Relaxed structures from a DFT study of Fe on Ga's site next to Sn on Ga's site in Ga2O3 (C2/m)

They can include metastable forms and reference structures, such as a clean host or a free molecule. Learned potentials proposed many of the starting structures, and made any amorphous part.

A periodic cell (FeGa66O102Sn, charge +1, net moment 5 μB), relaxed in HSE06:
170
Lattice="-3.3664 -4.563 -11.2802 -1.3865 -12.168 5.6401 -10.8923 6.084 -5.6401" pbc="T T T"
Ga -13.561 1.518 -15.265
O -13.099 -4.568 -13.487
O -13.115 -1.522 -13.485
O -13.112 1.519 -13.487
Ga -10.201 -3.037 -12.937
Ga -10.199 0 -12.937
O -9.213 -4.556 -12.647
O -9.212 -1.519 -12.649
Ga -13.439 -6.087 -12.328
Ga -13.43 -3.05 -12.332
Ga -13.43 -0.001 -12.33
O -11.549 -6.086 -11.641
O -5.411 -4.565 -11.645
O -11.546 -3.043 -11.644
O -11.546 0 -11.645
O -13.604 -7.609 -10.919
O -7.462 -6.084 -10.919
O -13.603 -4.564 -10.919
O -7.462 -3.044 -10.92
O -13.59 -1.525 -10.924
Ga -11.723 -10.648 -10.225
Ga -11.718 -7.601 -10.229
Ga -5.569 -6.088 -10.246
Ga -11.716 -4.557 -10.237
Ga -5.57 -3.048 -10.243
Ga -11.701 -1.518 -10.239
Ga -11.702 1.52 -10.235
O -9.798 -7.606 -9.895
O -3.661 -6.086 -9.904
O -9.802 -4.557 -9.906
O -9.794 -1.516 -9.91
O -9.793 1.52 -9.912
Ga -8.813 -9.137 -9.643
Ga -8.812 -6.076 -9.636
Ga -8.808 -3.037 -9.631
Ga -8.804 0.002 -9.619
O -12.058 -12.163 -9.068
O -12.062 -9.127 -9.079
O -5.916 -7.608 -9.08
O -12.061 -6.078 -9.083
O -5.915 -4.569 -9.085
O -12.061 -3.034 -9.08
O -5.914 -1.537 -9.074
O -12.055 0.001 -9.077
O -12.059 3.037 -9.075
O -8.349 -9.158 -7.865
O -8.356 -3.025 -7.85
O -8.351 -12.173 -7.842
O -8.364 -6.058 -7.847
O -8.346 0.008 -7.845
Ga -5.446 -10.657 -7.306
Ga -11.621 -9.137 -7.305
Ga -5.412 -7.618 -7.328
Ga -11.631 -6.074 -7.307
Ga -5.424 -4.559 -7.333
Ga -11.61 -3.029 -7.304
Ga -5.453 -1.524 -7.303
Ga -11.591 0.005 -7.303
Ga -11.59 3.043 -7.302
O -4.461 -12.174 -7.012
O -10.604 -10.64 -7.014
O -4.456 -9.139 -7.007
O -10.648 -7.604 -7.026
O -4.469 -6.084 -6.986
O -10.629 -4.558 -7.016
O -4.463 -3.041 -7.005
O -10.607 -1.518 -7.012
O -10.602 1.524 -7.013
O -10.602 4.565 -7.015
Fe -8.735 -7.634 -6.751
Ga -8.686 -13.696 -6.688
Ga -8.694 -10.67 -6.677
Ga -8.734 -4.523 -6.718
Ga -2.548 -3.041 -6.689
Ga -8.696 -1.502 -6.691
Ga -8.69 1.529 -6.687
O -6.795 -13.694 -6.003
O -6.792 -10.653 -6.005
O -12.945 -9.131 -6
O -6.764 -7.622 -6.01
O -12.95 -6.083 -5.997
O -6.791 -4.549 -6.027
O -6.798 -1.519 -6.003
O -6.799 1.525 -6
O -8.846 -12.172 -5.275
O -8.834 -9.143 -5.264
O -8.897 -6.057 -5.26
O -2.7 -4.56 -5.283
O -8.844 -3.048 -5.276
O -2.717 -1.522 -5.275
O -8.851 0.002 -5.278
O -8.851 3.045 -5.278
Ga -6.954 -12.196 -4.592
Ga -6.948 -9.2 -4.595
Ga -13.113 -7.61 -4.591
Sn -6.944 -6.084 -4.606
Ga -6.955 -2.968 -4.597
Ga -6.964 0.028 -4.591
Ga -6.965 3.05 -4.583
O -5.045 -15.215 -4.268
O -5.043 -12.177 -4.269
O -5.037 -9.129 -4.261
O -11.193 -7.618 -4.281
O -11.202 -4.549 -4.273
O -5.043 -3.042 -4.266
O -11.184 -1.52 -4.272
O -5.052 0.008 -4.269
O -11.184 1.521 -4.268
O -4.962 -6.084 -4.237
Ga -4.053 -13.697 -3.98
Ga -4.05 -10.661 -3.978
Ga -10.192 -9.13 -3.978
Ga -3.995 -7.642 -3.964
Ga -10.264 -6.081 -3.96
Ga -3.997 -4.526 -3.963
Ga -10.199 -3.038 -3.98
Ga -4.061 -1.508 -3.98
Ga -10.197 0 -3.98
Ga -10.194 3.041 -3.984
O -7.29 -10.678 -3.426
O -7.292 -7.665 -3.398
O -7.285 -4.5 -3.4
O -7.298 -1.493 -3.428
O -7.305 1.534 -3.429
O -3.594 -13.692 -2.205
O -3.595 -10.653 -2.202
O -9.733 -9.12 -2.205
O -3.587 -7.613 -2.189
O -9.727 -6.083 -2.21
O -3.586 -4.555 -2.19
O -9.732 -3.046 -2.208
O -3.596 -1.517 -2.208
O -3.594 1.521 -2.208
Ga -6.839 -1.507 -1.652
Ga -6.838 -10.659 -1.649
Ga -6.826 -7.622 -1.604
Ga -6.825 -4.542 -1.607
O -5.85 -12.177 -1.365
O -5.844 -9.141 -1.362
O -5.848 -6.082 -1.407
O -11.988 -4.566 -1.375
O -5.842 -3.024 -1.358
Ga -3.933 0.003 -1.052
Ga -3.94 -12.173 -1.045
Ga -3.932 -9.136 -1.035
Ga -10.079 -7.604 -1.044
Ga -3.926 -6.085 -1.04
Ga -10.078 -4.56 -1.044
Ga -3.926 -3.031 -1.041
O -2.05 -9.123 -0.359
O -8.189 -7.604 -0.352
O -2.041 -6.082 -0.363
O -8.185 -4.561 -0.353
O -2.04 -3.039 -0.362
O -4.104 -10.646 0.367
O -4.103 -7.598 0.364
O -10.239 -6.085 0.358
O -4.098 -4.565 0.356
Ga -2.207 -7.605 1.048
Ga -2.202 -4.568 1.04
Ga -2.223 -10.642 1.052
O -6.436 -9.12 1.372
O -6.436 -6.09 1.351
Ga -5.449 -10.64 1.661
Ga -5.441 -7.605 1.666
O -2.538 -12.17 2.205
O -2.554 -9.121 2.207
O -2.544 -6.083 2.203
Ga -2.089 -12.169 3.981
Ga -2.084 -9.129 3.978

A periodic cell (FeGa66O102Sn, net moment 4 μB), relaxed in HSE06:
170
Lattice="-3.3664 -4.563 -11.2802 -1.3865 -12.168 5.6401 -10.8923 6.084 -5.6401" pbc="T T T"
Ga -13.556 1.516 -15.265
O -13.099 -4.57 -13.492
O -13.117 -1.524 -13.488
O -13.112 1.515 -13.486
Ga -10.207 -3.039 -12.939
Ga -10.205 0 -12.939
O -9.212 -4.554 -12.656
O -9.222 -1.522 -12.649
Ga -13.436 -6.091 -12.332
Ga -13.441 -3.052 -12.335
Ga -13.441 -0.005 -12.331
O -11.555 -3.041 -11.651
O -11.549 -6.087 -11.65
O -5.405 -4.562 -11.647
O -11.555 -0.006 -11.647
O -13.594 -7.61 -10.926
O -7.459 -6.079 -10.921
O -13.607 -4.562 -10.925
O -7.462 -3.048 -10.914
O -13.601 -1.525 -10.926
Ga -11.72 -10.649 -10.226
Ga -11.702 -7.601 -10.224
Ga -5.569 -6.085 -10.242
Ga -11.718 -4.555 -10.242
Ga -5.558 -3.042 -10.246
Ga -11.708 -1.516 -10.243
Ga -11.706 1.52 -10.238
O -9.785 -7.605 -9.891
O -3.655 -6.086 -9.91
O -9.811 -4.553 -9.93
O -9.803 -1.518 -9.912
O -9.806 1.511 -9.903
Ga -8.8 -9.142 -9.608
Ga -8.802 -6.067 -9.61
Ga -8.815 -3.04 -9.627
Ga -8.804 -0.002 -9.626
O -12.065 -12.168 -9.071
O -12.074 -9.132 -9.088
O -5.903 -7.606 -9.083
O -12.075 -6.071 -9.095
O -5.883 -4.557 -9.092
O -12.072 -3.029 -9.085
O -5.899 -1.535 -9.074
O -12.068 0.002 -9.081
O -12.061 3.04 -9.076
O -8.266 -9.262 -7.892
O -8.285 -5.951 -7.88
O -8.359 -3.002 -7.851
O -8.355 -12.195 -7.836
O -8.351 0.012 -7.847
Ga -5.452 -10.661 -7.306
Ga -11.619 -9.13 -7.309
Ga -5.434 -7.621 -7.319
Ga -11.633 -6.075 -7.315
Ga -5.429 -4.557 -7.331
Ga -11.617 -3.024 -7.31
Ga -5.445 -1.522 -7.303
Ga -11.598 0.009 -7.308
Ga -11.592 3.045 -7.305
O -4.454 -12.179 -7.018
O -10.617 -10.645 -7.018
O -4.46 -9.141 -7.016
O -10.692 -7.598 -7.038
O -4.473 -6.086 -6.994
O -10.642 -4.549 -7.026
O -4.456 -3.04 -7.008
O -10.614 -1.512 -7.017
O -10.606 1.524 -7.014
O -10.602 4.564 -7.015
Ga -8.691 -13.697 -6.677
Ga -8.688 -10.658 -6.686
Fe -8.73 -7.626 -6.746
Ga -8.734 -4.527 -6.73
Ga -2.545 -3.043 -6.686
Ga -8.699 -1.498 -6.69
Ga -8.691 1.53 -6.691
O -6.785 -13.706 -6.001
O -6.763 -10.691 -5.986
O -12.95 -9.139 -5.997
O -6.726 -7.633 -5.967
O -12.954 -6.072 -5.993
O -6.763 -4.517 -6.006
O -6.79 -1.505 -6.005
O -6.796 1.525 -6
O -8.843 -12.201 -5.272
O -2.707 -4.562 -5.282
O -8.84 -3.02 -5.282
O -2.711 -1.519 -5.273
O -8.851 0.006 -5.28
O -8.852 3.042 -5.279
O -8.82 -9.254 -5.231
O -8.892 -5.947 -5.237
Ga -6.945 -12.192 -4.595
Ga -6.96 -9.203 -4.602
Ga -13.098 -7.611 -4.597
Sn -6.957 -6.081 -4.612
Ga -6.947 -2.971 -4.604
Ga -6.959 0.026 -4.595
Ga -6.967 3.048 -4.586
O -5.029 -15.212 -4.271
O -5.027 -12.185 -4.262
O -11.179 -7.621 -4.276
O -11.211 -4.544 -4.267
O -5.033 -3.029 -4.262
O -11.18 -1.525 -4.279
O -5.046 0.013 -4.265
O -11.183 1.519 -4.275
O -5.038 -9.133 -4.247
O -4.967 -6.078 -4.228
Ga -4.034 -13.698 -3.979
Ga -4.05 -10.66 -3.976
Ga -10.179 -9.145 -3.989
Ga -4.007 -7.639 -3.963
Ga -10.254 -6.074 -3.971
Ga -4.003 -4.523 -3.961
Ga -10.191 -3.042 -3.989
Ga -4.05 -1.5 -3.975
Ga -10.199 -0.002 -3.984
Ga -10.196 3.039 -3.986
O -7.265 -10.688 -3.413
O -7.311 -7.661 -3.392
O -7.265 -4.49 -3.392
O -7.292 -1.492 -3.431
O -7.306 1.531 -3.432
O -3.584 -13.693 -2.2
O -3.595 -10.649 -2.197
O -9.741 -9.123 -2.204
O -3.589 -7.609 -2.188
O -9.732 -6.082 -2.212
O -3.585 -4.55 -2.189
O -9.728 -3.048 -2.215
O -3.59 -1.514 -2.204
O -3.596 1.519 -2.2
Ga -6.835 -1.507 -1.655
Ga -6.828 -10.66 -1.642
Ga -6.829 -7.62 -1.608
Ga -6.815 -4.54 -1.603
O -5.841 -12.178 -1.353
O -5.844 -9.136 -1.354
O -5.846 -6.084 -1.406
O -11.983 -4.568 -1.377
O -5.837 -3.019 -1.356
Ga -10.079 -7.604 -1.052
Ga -3.934 -12.172 -1.04
Ga -3.934 -9.13 -1.032
Ga -3.928 -6.08 -1.034
Ga -10.071 -4.561 -1.048
Ga -3.925 -3.028 -1.031
Ga -3.934 0.002 -1.042
O -2.054 -9.116 -0.359
O -8.192 -7.608 -0.356
O -2.043 -6.081 -0.367
O -8.182 -4.56 -0.358
O -2.037 -3.036 -0.362
O -4.106 -10.639 0.373
O -4.105 -7.596 0.37
O -10.236 -6.089 0.354
O -4.098 -4.563 0.354
Ga -2.205 -7.609 1.046
Ga -2.206 -4.569 1.044
Ga -2.224 -10.643 1.052
O -6.442 -6.09 1.334
O -6.439 -9.117 1.374
Ga -5.448 -10.633 1.67
Ga -5.446 -7.597 1.675
O -2.536 -12.174 2.205
O -2.555 -9.124 2.208
O -2.517 -6.094 2.196
Ga -2.086 -12.168 3.98
Ga -2.081 -9.131 3.978

A periodic cell (FeGa66O102Sn, charge +1, net moment 5 μB), relaxed in DD-r2SCAN (26.5% exact exchange):
170
Lattice="-3.3153 -4.5262 -11.2031 -1.3831 -12.0698 5.6015 -10.7797 6.0349 -5.6015" pbc="T T T"
Ga -13.401 1.505 -15.161
O -12.942 -4.532 -13.396
O -12.959 -1.51 -13.394
O -12.956 1.506 -13.395
Ga -10.086 -3.013 -12.85
Ga -10.084 0 -12.849
O -9.1 -4.519 -12.564
O -9.1 -1.507 -12.565
Ga -13.288 -6.039 -12.244
Ga -13.279 -3.026 -12.247
Ga -13.28 -0.002 -12.246
O -11.416 -6.038 -11.558
O -5.336 -4.529 -11.562
O -11.413 -3.019 -11.562
O -11.413 0 -11.562
O -13.444 -1.514 -10.855
O -13.458 -7.548 -10.849
O -7.374 -6.035 -10.847
O -13.457 -4.528 -10.849
O -7.374 -3.02 -10.85
Ga -11.595 -10.563 -10.155
Ga -11.59 -7.54 -10.159
Ga -5.5 -6.039 -10.176
Ga -11.588 -4.521 -10.168
Ga -5.5 -3.024 -10.173
Ga -11.573 -1.506 -10.17
Ga -11.575 1.506 -10.167
O -9.689 -7.546 -9.823
O -3.61 -6.038 -9.833
O -9.693 -4.521 -9.836
O -9.686 -1.505 -9.84
O -9.685 1.506 -9.841
Ga -8.707 -9.064 -9.574
Ga -8.706 -6.028 -9.568
Ga -8.702 -3.013 -9.565
Ga -8.697 0 -9.553
O -11.936 -12.066 -9.005
O -11.941 -9.055 -9.017
O -5.852 -7.547 -9.018
O -11.94 -6.029 -9.021
O -5.85 -4.533 -9.023
O -11.939 -3.01 -9.018
O -5.85 -1.525 -9.012
O -11.934 0 -9.016
O -11.938 3.01 -9.012
O -8.249 -12.077 -7.789
O -8.245 -9.089 -7.812
O -8.259 -6.006 -7.794
O -8.253 -3 -7.798
O -8.245 0.008 -7.792
Ga -5.386 -10.573 -7.256
Ga -11.504 -9.064 -7.256
Ga -5.352 -7.558 -7.278
Ga -11.514 -6.025 -7.258
Ga -5.366 -4.522 -7.282
Ga -11.493 -3.005 -7.255
Ga -5.393 -1.512 -7.254
Ga -11.474 0.004 -7.254
Ga -11.473 3.018 -7.253
O -4.403 -12.078 -6.967
O -10.488 -10.555 -6.969
O -4.398 -9.067 -6.962
O -10.537 -7.542 -6.981
O -10.513 -4.522 -6.971
O -4.406 -3.016 -6.96
O -10.491 -1.507 -6.967
O -10.486 1.511 -6.968
O -10.486 4.527 -6.971
O -4.412 -6.035 -6.941
Fe -8.637 -7.572 -6.695
Ga -8.636 -4.486 -6.673
Ga -8.589 -13.587 -6.642
Ga -8.596 -10.586 -6.633
Ga -2.51 -3.018 -6.643
Ga -8.6 -1.49 -6.645
Ga -8.594 1.516 -6.641
O -6.716 -13.585 -5.959
O -6.713 -10.569 -5.959
O -12.809 -9.058 -5.955
O -6.685 -7.562 -5.964
O -12.814 -6.034 -5.951
O -6.713 -4.511 -5.98
O -6.72 -1.506 -5.959
O -6.722 1.512 -5.955
O -2.667 -4.524 -5.252
O -8.754 -12.075 -5.243
O -8.743 -9.07 -5.23
O -8.806 -6.011 -5.227
O -8.753 -3.024 -5.244
O -2.685 -1.511 -5.243
O -8.76 0.001 -5.245
O -8.76 3.02 -5.246
Ga -6.881 -12.099 -4.561
Ga -6.873 -9.128 -4.561
Ga -12.983 -7.55 -4.561
Sn -6.868 -6.035 -4.569
Ga -6.881 -2.944 -4.566
Ga -6.892 0.027 -4.56
Ga -6.893 3.024 -4.552
O -4.991 -15.093 -4.237
O -4.988 -12.079 -4.237
O -4.981 -9.056 -4.228
O -11.082 -7.559 -4.248
O -4.903 -6.035 -4.203
O -11.09 -4.512 -4.242
O -4.988 -3.019 -4.233
O -11.072 -1.508 -4.24
O -4.998 0.007 -4.237
O -11.073 1.508 -4.236
Ga -4.001 -13.587 -3.953
Ga -3.998 -10.576 -3.951
Ga -10.09 -3.014 -3.952
Ga -4.01 -1.496 -3.952
Ga -10.088 0 -3.953
Ga -10.085 3.016 -3.957
Ga -10.084 -9.058 -3.949
Ga -3.94 -7.582 -3.935
Ga -10.157 -6.033 -3.933
Ga -3.942 -4.489 -3.935
O -7.222 -10.594 -3.401
O -7.222 -7.606 -3.372
O -7.216 -4.461 -3.374
O -7.23 -1.481 -3.404
O -7.237 1.521 -3.405
O -3.547 -13.582 -2.19
O -3.547 -10.567 -2.187
O -9.628 -9.047 -2.19
O -3.539 -7.552 -2.173
O -9.621 -6.035 -2.197
O -3.539 -4.519 -2.174
O -9.626 -3.022 -2.193
O -3.549 -1.506 -2.193
O -3.547 1.507 -2.193
Ga -6.775 -10.574 -1.637
Ga -6.761 -7.563 -1.592
Ga -6.76 -4.504 -1.594
Ga -6.775 -1.495 -1.641
O -5.79 -12.079 -1.358
O -5.783 -9.069 -1.355
O -5.788 -6.034 -1.4
O -11.869 -4.531 -1.37
O -5.781 -2.999 -1.351
Ga -3.899 -12.075 -1.037
Ga -3.89 -9.063 -1.027
Ga -9.979 -7.543 -1.037
Ga -3.885 -6.037 -1.032
Ga -9.977 -4.525 -1.037
Ga -3.884 -3.007 -1.033
Ga -3.892 0.002 -1.044
O -2.027 -9.05 -0.352
O -2.018 -6.034 -0.356
O -2.017 -3.015 -0.355
O -8.108 -7.543 -0.346
O -8.104 -4.525 -0.347
O -4.068 -10.561 0.361
O -4.067 -7.538 0.357
O -10.144 -6.037 0.351
O -4.062 -4.529 0.35
Ga -2.205 -10.558 1.044
Ga -2.189 -7.544 1.041
Ga -2.184 -4.532 1.033
O -6.379 -6.042 1.344
O -6.38 -9.047 1.365
Ga -5.395 -10.555 1.651
Ga -5.387 -7.544 1.655
O -2.525 -12.073 2.191
O -2.541 -9.049 2.192
O -2.53 -6.035 2.189
Ga -2.08 -12.072 3.954
Ga -2.075 -9.057 3.951

A periodic cell (FeGa66O102Sn, net moment 4 μB), relaxed in DD-r2SCAN (26.5% exact exchange):
170
Lattice="-3.3153 -4.5262 -11.2031 -1.3831 -12.0698 5.6015 -10.7797 6.0349 -5.6015" pbc="T T T"
Ga -13.396 1.503 -15.161
O -12.944 -4.533 -13.4
O -12.962 -1.513 -13.396
O -12.957 1.502 -13.394
Ga -10.093 -3.015 -12.85
Ga -10.09 -0.001 -12.85
O -9.101 -4.517 -12.571
O -9.11 -1.511 -12.564
Ga -13.287 -6.042 -12.247
Ga -13.292 -3.028 -12.25
Ga -13.293 -0.006 -12.246
O -11.417 -6.038 -11.565
O -5.331 -4.526 -11.564
O -11.423 -3.017 -11.567
O -11.423 -0.006 -11.564
O -13.449 -7.549 -10.854
O -13.462 -4.526 -10.854
O -13.456 -1.514 -10.856
O -7.372 -6.03 -10.849
O -7.375 -3.024 -10.843
Ga -11.593 -10.563 -10.157
Ga -11.576 -7.54 -10.153
Ga -5.5 -6.036 -10.171
Ga -11.591 -4.519 -10.172
Ga -5.488 -3.019 -10.176
Ga -11.581 -1.505 -10.175
Ga -11.58 1.506 -10.169
O -9.703 -4.517 -9.857
O -9.677 -7.545 -9.817
O -3.605 -6.038 -9.84
O -9.694 -1.507 -9.841
O -9.699 1.497 -9.832
Ga -8.709 -3.017 -9.559
Ga -8.698 -0.003 -9.558
Ga -8.694 -9.069 -9.541
Ga -8.697 -6.019 -9.543
O -11.943 -12.07 -9.008
O -11.953 -9.06 -9.024
O -5.84 -7.546 -9.021
O -11.955 -6.021 -9.032
O -5.818 -4.521 -9.03
O -11.951 -3.005 -9.023
O -5.835 -1.524 -9.01
O -11.947 0 -9.019
O -11.94 3.013 -9.013
O -8.253 -12.099 -7.782
O -8.158 -9.195 -7.839
O -8.178 -5.897 -7.828
O -8.257 -2.976 -7.796
O -8.25 0.012 -7.793
Ga -5.394 -10.576 -7.257
Ga -11.503 -9.058 -7.259
Ga -5.378 -7.561 -7.27
Ga -11.517 -6.024 -7.265
Ga -5.374 -4.521 -7.281
Ga -11.499 -2.999 -7.26
Ga -5.386 -1.511 -7.252
Ga -11.48 0.008 -7.259
Ga -11.475 3.019 -7.255
O -4.398 -12.081 -6.973
O -10.501 -10.56 -6.972
O -4.405 -9.068 -6.971
O -10.582 -7.536 -6.993
O -10.526 -4.511 -6.98
O -4.401 -3.016 -6.962
O -10.499 -1.5 -6.972
O -10.491 1.511 -6.969
O -10.487 4.526 -6.971
O -4.42 -6.038 -6.949
Fe -8.633 -7.566 -6.695
Ga -8.636 -4.489 -6.681
Ga -8.595 -13.588 -6.63
Ga -8.592 -10.574 -6.638
Ga -2.509 -3.02 -6.64
Ga -8.603 -1.486 -6.642
Ga -8.596 1.517 -6.643
O -6.708 -13.597 -5.955
O -12.815 -9.067 -5.951
O -6.686 -4.479 -5.959
O -6.713 -1.492 -5.958
O -6.719 1.513 -5.954
O -6.686 -10.608 -5.94
O -6.648 -7.573 -5.92
O -12.819 -6.023 -5.947
O -2.675 -4.527 -5.251
O -8.753 -12.103 -5.239
O -8.73 -9.183 -5.196
O -8.803 -5.898 -5.203
O -8.749 -2.996 -5.248
O -2.679 -1.508 -5.24
O -8.761 0.006 -5.247
O -8.761 3.017 -5.246
Ga -6.872 -12.096 -4.563
Ga -6.886 -9.13 -4.569
Ga -12.969 -7.551 -4.567
Sn -6.883 -6.033 -4.576
Ga -6.874 -2.947 -4.571
Ga -6.888 0.026 -4.563
Ga -6.895 3.024 -4.554
O -4.975 -15.09 -4.24
O -4.973 -12.088 -4.229
O -4.984 -9.059 -4.213
O -11.07 -7.562 -4.244
O -4.911 -6.029 -4.193
O -11.1 -4.507 -4.234
O -4.979 -3.006 -4.228
O -11.068 -1.513 -4.247
O -4.994 0.013 -4.232
O -11.072 1.507 -4.243
Ga -10.073 -9.072 -3.96
Ga -10.083 -3.018 -3.96
Ga -10.092 -0.003 -3.956
Ga -10.088 3.013 -3.958
Ga -3.983 -13.589 -3.95
Ga -3.999 -10.576 -3.948
Ga -3.954 -7.578 -3.935
Ga -10.149 -6.026 -3.943
Ga -3.95 -4.486 -3.932
Ga -4 -1.488 -3.947
O -7.197 -10.604 -3.388
O -7.242 -7.602 -3.366
O -7.197 -4.452 -3.366
O -7.224 -1.48 -3.406
O -7.239 1.519 -3.407
O -3.538 -13.583 -2.184
O -3.549 -10.564 -2.182
O -9.637 -9.05 -2.189
O -3.543 -7.549 -2.171
O -9.627 -6.034 -2.198
O -3.539 -4.514 -2.172
O -9.624 -3.024 -2.199
O -3.544 -1.502 -2.188
O -3.549 1.505 -2.185
Ga -6.765 -10.575 -1.63
Ga -6.766 -7.56 -1.596
Ga -6.751 -4.503 -1.59
Ga -6.772 -1.495 -1.643
O -5.786 -6.036 -1.398
O -11.865 -4.532 -1.371
O -5.781 -12.081 -1.346
O -5.784 -9.064 -1.345
O -5.777 -2.994 -1.347
Ga -3.893 -12.074 -1.032
Ga -3.893 -9.057 -1.024
Ga -9.979 -7.543 -1.044
Ga -3.888 -6.032 -1.026
Ga -9.972 -4.525 -1.04
Ga -3.884 -3.005 -1.023
Ga -3.893 0.001 -1.033
O -2.031 -9.044 -0.353
O -2.02 -6.033 -0.361
O -8.101 -4.524 -0.35
O -2.014 -3.013 -0.355
O -8.112 -7.546 -0.349
O -10.143 -6.041 0.348
O -4.062 -4.528 0.349
O -4.071 -10.554 0.367
O -4.069 -7.535 0.364
Ga -2.207 -10.559 1.045
Ga -2.186 -7.549 1.038
Ga -2.189 -4.533 1.037
O -6.385 -6.041 1.329
O -6.383 -9.043 1.368
Ga -5.395 -10.547 1.66
Ga -5.391 -7.536 1.665
O -2.525 -12.077 2.191
O -2.543 -9.051 2.194
O -2.503 -6.047 2.18
Ga -2.078 -12.071 3.952
Ga -2.073 -9.058 3.951

A periodic cell (FeGa66O102Sn, charge +1, net moment 5 μB), relaxed in r2SCAN:
170
Lattice="-3.3555 -4.5596 -11.2827 -1.3864 -12.1589 5.6413 -10.8701 6.0794 -5.6413" pbc="T T T"
Ga -13.524 1.516 -15.266
O -13.05 -4.566 -13.49
O -13.066 -1.521 -13.489
O -13.063 1.518 -13.49
Ga -10.18 -3.035 -12.944
Ga -10.178 -0.001 -12.943
O -9.187 -4.553 -12.655
O -9.187 -1.518 -12.656
Ga -13.407 -6.083 -12.331
Ga -13.397 -3.049 -12.336
Ga -13.398 -0.002 -12.334
O -11.518 -6.083 -11.637
O -5.392 -4.562 -11.641
O -11.515 -3.042 -11.641
O -11.515 0 -11.642
O -13.576 -7.604 -10.928
O -7.445 -6.08 -10.927
O -13.575 -4.562 -10.928
O -7.446 -3.043 -10.928
O -13.562 -1.525 -10.934
Ga -11.698 -10.641 -10.226
Ga -11.693 -7.596 -10.231
Ga -5.555 -6.084 -10.246
Ga -11.691 -4.554 -10.239
Ga -5.556 -3.047 -10.244
Ga -11.675 -1.518 -10.241
Ga -11.677 1.518 -10.237
O -9.777 -7.601 -9.889
O -3.651 -6.082 -9.9
O -9.781 -4.554 -9.903
O -9.773 -1.516 -9.907
O -9.772 1.518 -9.909
Ga -8.788 -9.132 -9.646
Ga -8.786 -6.072 -9.637
Ga -8.781 -3.035 -9.629
Ga -8.778 0 -9.618
O -12.049 -12.155 -9.07
O -12.052 -9.121 -9.081
O -5.92 -7.603 -9.081
O -12.051 -6.074 -9.085
O -5.917 -4.566 -9.087
O -12.052 -3.032 -9.082
O -5.916 -1.537 -9.076
O -12.046 0 -9.08
O -12.05 3.033 -9.076
O -8.312 -9.157 -7.87
O -8.325 -6.051 -7.85
O -8.32 -3.024 -7.85
O -8.315 -12.165 -7.842
O -8.31 0.007 -7.846
Ga -5.436 -10.651 -7.31
Ga -11.603 -9.132 -7.309
Ga -5.402 -7.614 -7.331
Ga -11.613 -6.069 -7.311
Ga -5.415 -4.555 -7.337
Ga -11.591 -3.027 -7.309
Ga -5.444 -1.522 -7.307
Ga -11.572 0.004 -7.307
Ga -11.57 3.04 -7.307
O -4.446 -12.167 -7.018
O -10.578 -10.632 -7.022
O -4.44 -9.134 -7.014
O -10.624 -7.598 -7.033
O -4.455 -6.079 -6.992
O -10.604 -4.555 -7.023
O -4.449 -3.038 -7.011
O -10.582 -1.518 -7.018
O -10.577 1.522 -7.019
O -10.577 4.56 -7.022
Fe -8.713 -7.63 -6.767
Ga -8.665 -13.687 -6.69
Ga -8.673 -10.664 -6.675
Ga -8.713 -4.52 -6.715
Ga -2.537 -3.04 -6.691
Ga -8.676 -1.501 -6.692
Ga -8.669 1.527 -6.689
O -6.775 -13.685 -5.998
O -6.772 -10.649 -6.001
O -12.914 -9.125 -5.994
O -6.743 -7.625 -6.004
O -12.919 -6.079 -5.99
O -6.772 -4.539 -6.023
O -6.779 -1.515 -5.999
O -6.78 1.524 -5.995
O -8.83 -12.166 -5.281
O -8.817 -9.142 -5.271
O -8.884 -6.046 -5.269
O -2.694 -4.557 -5.291
O -8.829 -3.042 -5.282
O -2.712 -1.522 -5.282
O -8.835 0.002 -5.285
O -8.835 3.043 -5.285
Ga -6.939 -12.188 -4.592
Ga -6.933 -9.193 -4.597
Ga -13.087 -7.605 -4.591
Sn -6.931 -6.082 -4.602
Ga -6.939 -2.966 -4.597
Ga -6.95 0.027 -4.592
Ga -6.951 3.046 -4.584
O -5.035 -15.204 -4.264
O -5.032 -12.169 -4.265
O -5.025 -9.124 -4.256
O -11.172 -7.614 -4.279
O -11.182 -4.544 -4.269
O -5.032 -3.04 -4.261
O -11.163 -1.519 -4.267
O -5.042 0.008 -4.265
O -11.163 1.52 -4.263
O -4.945 -6.08 -4.231
Ga -4.037 -13.688 -3.978
Ga -4.034 -10.654 -3.976
Ga -10.164 -9.125 -3.977
Ga -3.977 -7.639 -3.962
Ga -10.239 -6.076 -3.96
Ga -3.979 -4.522 -3.961
Ga -10.173 -3.036 -3.977
Ga -4.045 -1.507 -3.978
Ga -10.17 0 -3.978
Ga -10.167 3.038 -3.982
O -7.29 -10.671 -3.427
O -7.297 -7.666 -3.394
O -7.286 -4.491 -3.397
O -7.299 -1.492 -3.429
O -7.306 1.532 -3.43
O -3.567 -13.682 -2.205
O -3.568 -10.646 -2.202
O -9.697 -9.115 -2.205
O -3.56 -7.609 -2.188
O -9.69 -6.079 -2.212
O -3.559 -4.552 -2.19
O -9.694 -3.044 -2.208
O -3.569 -1.516 -2.208
O -3.568 1.519 -2.208
Ga -6.829 -10.652 -1.653
Ga -6.829 -1.506 -1.655
Ga -6.815 -7.619 -1.604
Ga -6.814 -4.538 -1.608
O -5.836 -12.168 -1.37
O -5.829 -9.136 -1.367
O -5.833 -6.079 -1.413
O -11.962 -4.564 -1.381
O -5.827 -3.021 -1.362
Ga -3.923 0.003 -1.052
Ga -3.93 -12.164 -1.045
Ga -3.921 -9.13 -1.035
Ga -10.057 -7.599 -1.047
Ga -3.916 -6.082 -1.042
Ga -10.056 -4.558 -1.046
Ga -3.915 -3.029 -1.043
O -2.042 -9.117 -0.352
O -2.033 -6.078 -0.357
O -2.032 -3.037 -0.355
O -8.17 -7.598 -0.346
O -8.166 -4.559 -0.346
O -4.093 -4.562 0.349
O -4.099 -10.639 0.362
O -4.098 -7.593 0.358
O -10.222 -6.081 0.352
Ga -2.204 -7.6 1.049
Ga -2.199 -4.565 1.042
Ga -2.221 -10.635 1.054
O -6.426 -9.113 1.377
O -6.427 -6.087 1.354
Ga -5.434 -10.632 1.665
Ga -5.426 -7.6 1.67
O -2.551 -12.162 2.206
O -2.568 -9.115 2.208
O -2.557 -6.079 2.204
Ga -2.091 -12.16 3.98
Ga -2.086 -9.124 3.977
